[r2SCAN] Sc4Mg3Hf [P4/mmm], (104) surface, ending in Sc4Mg3Hf over Sc4Mg3Hf: surface formation energy = 1.3 J/m2
[r2SCAN] PdAuSe4 [P2/m, #10], (10-1) facet, outermost layer a half layer of Pd, subsurface Se: surface formation energy = 0.3 J/m2
[r2SCAN] K8Na3Tl13 [R-3m, #166], (0001) facet, outermost layer a half layer of Na, subsurface 3 Tl: surface formation energy = 0.3 J/m2
[r2SCAN] La3CuSnS7 [P6_3, #173], (10-10) facet, outermost layer S, subsurface S and La: surface formation energy = 0.6 J/m2
[r2SCAN] KMgP [P4/nmm, #129], (001) facet, outermost layer K, subsurface P: surface formation energy = 0.2 J/m2
[r²SCAN+rVV10] MgCdSe2 [P-4m2, #115], (001) facet, outermost layer a half layer of Cd, subsurface Se: surface formation energy = 0.6 J/m2
[r²SCAN+rVV10] Ag2HgGeTe2Se2 [C2], (100) surface, ending in Ag over Te: surface formation energy = 0.3 J/m2
[r2SCAN] Sc4SeS5 [C2/m, #12], (001) facet, outermost layer a half layer of S, subsurface S and Sc: surface formation energy = 0.5 J/m2
[r2SCAN] Ba3In4Sn4 [Immm, #71], (001) facet, outermost layer Sn, subsurface 2 In: surface formation energy = 0.5 J/m2
[r2SCAN] Co5Ga6 [Immm, #71], (011) facet, outermost layer Ga, subsurface Co and Ga: surface formation energy = 1.7 J/m2
[r2SCAN] LaIrSi [P213], (100) surface, ending in Ir over La: surface formation energy = 1.6 J/m2
[r2SCAN] D019 WCo3 [P63/mmc], (10-11) surface, ending in 2 Co over WCo: surface formation energy = 3.1 J/m2
[r2SCAN] Sm2O2Se [P-3m1], (0001) surface, ending in O over Sm: surface formation energy = 1.1 J/m2
[r2SCAN] NiAs-type CuSn, (0001) facet, outermost layer a half layer of Cu, subsurface Sn: surface formation energy = 1.1 J/m2
[r2SCAN] CaCu4P3 [P4/mmm], (102) surface, ending in Cu over P: surface formation energy = 0.7 J/m2
[r2SCAN] Y6PtSe2S3 [C2/m, #12], (11-2) facet, outermost layer Y6PtSe2S3, subsurface Y6PtSe2S3: surface formation energy = 0.7 J/m2
[r2SCAN] NaCaAsO4 [Pnma, #62], (110) facet, outermost layer 2 O, subsurface AsO: surface formation energy = 1.0 J/m2
[r2SCAN] V2CP MAX phase [P63/mmc], (10-10) surface, ending in P (out of V2P) over 2 V (out of V2P) and 2 C: surface formation energy = 1.9 J/m2
[r²SCAN+U] ZnCrF6 [R-3, #148], (0001) facet, outermost layer a half layer of Zn, subsurface 3 F: surface formation energy = 0.4 J/m2
[r2SCAN] Sc4Ru3Al [R-3m], (01-12) surface, ending in half a plane of Ru over 2 Sc: surface formation energy = 2.0 J/m2
[r2SCAN] EuAu2Si2 [I4/mmm], (001) surface, ending in half a plane of Au over Si: surface formation energy = 1.3 J/m2
[r²SCAN+U] NiP2O6 (nickel metaphosphate) [C2/c, #15], (110) facet, outermost layer a half layer of Ni, subsurface Ni and O: surface formation energy = 0.8 J/m2
[r2SCAN] Cu2GaSe2S [Cc, #9], (010) facet, outermost layer Cu, subsurface GaSeS: surface formation energy = 0.5 J/m2
[r2SCAN] ZrCuGa2 [P4/mmm, #123], (111) facet, outermost layer ZrCuGa2, subsurface ZrCuGa2: surface formation energy = 1.7 J/m2